DFT results

Task: estimate the GGA-PBE result for In2ZnSnO4 [#164] (remark: doubtful).
Answer: electronic density of states near the Fermi level (within about 0.2 eV) 0.330 states/eV per atom